DFT results

When δ-Pd2Al3 (+2% biaxial strain in (11-20), no Poisson relaxation) is calculated with DFT-PBEsol (remark: without LO-TO splitting), the highest zone-center phonon is 310 cm-1.